Simulation summary

compound  case  theory  remark  initial-state Zn 1s binding-energy shift (relative to its element's mean in the defect-free film) [eV]  initial-state Zn 1s binding-energy shift (relative to the same atom without the defect) [eV]
non-crystalline InGaZnO4 formed by cooling at 3 kelvin per picosecond  Zn atom (bonded to 4 O; 2.19 Å from the defect) at interstitial H (charge -1; as a hydroxyl; nearest metals Zn at 2.2 Å, In at 2.6 Å, Ga at 2.6 Å, In at 2.7 Å and In at 2.8 Å)  r2SCAN meta-GGA  not checked against measurements; a learned potential made the glass; metals trap two of the electrons, and in HSE06 such forms are almost never as stable as charge +1; includes a lasting rearrangement of the glass; without the cell's charged background, about 0.2 eV higher per unit of positive charge; with the core hole its sign may differ  -0.24  0.39